DFT results

clean Si(111)-2×2 with adatoms, gain peak (mostly the symmetric P-H stretch of PH2 bonded to Si) in the infrared difference spectrum (after less before, reacting groups only, field normal to the surface, 20 cm-1 line width) of the step PH3(g) → PH2* + H* (at an adatom and the nearest rest atom (bare Si and bare Si)), 1.5 nm² cell
functional: r2SCAN+rVV10
remark: not checked against measurements; this method's intensities are noisy on Si and Ge, and weak ones by twofold or more; the product may have lower forms
gain in integrated IR intensity per cell, taken as that of one line of matching height: 2.8 km/mol